First-principles data

1. Hf$_{3}$TiCN$_{3}$ in Pmm2: HISS (remark: doubtful: the k-mesh, or the interpolation on it, may be too coarse) average DOS within approximately ±0.2 eV of the Fermi level 0.256 states/eV per atom
2. HfCrSi$_{2}$C$_{4}$ in P3m1: HSE06 atomic volume 12 Å3/atom
3. AuNi5Sn2 in I4/mmm: SevenNet-l3i5 (machine-learned potential) min. optical phonon freq. at Γ (imag. as negative) 40.54 1/cm
4. Au$_{2}$InAg$_{2}$Sb in P-4m2: r²SCAN product of resistivity and electron mean free path along the c direction 19.32 10⁻¹⁶ Ω m²
5. BSF in P21/m: HSE06+D3 (remark: without LO-TO splitting) maximum zone-center phonon frequency (no LO-TO splitting) 1267 1/cm
6. Hf$_{3}$ZrCN$_{3}$ in Pm-3m, biaxially strained by -0.8% in the (110) plane: r²SCAN atomic volume 12 Å3/atom
7. AgGeSiAsP2 in P1: optB86b-vdW (remark: doubtful: it includes the strain energy of another functional's geometry) mixing energy relative to AgGeSiP$_{3}$ and AgGeSiAs$_{3}$ in the Cm structure 5.654 meV/atom
8. KAlO$_{2}$ in C2: HSE06+BSE binding energy E$_{bind}$ of the lowest momentum-direct exciton 1.454 eV, index of refraction n at a wavelength of 589 nm accounting for electron-hole attraction 1.601; vs experiment: KAlO2 (cubic, Fd-3m): refractive index 1.603 (single crystal, at 589 nm)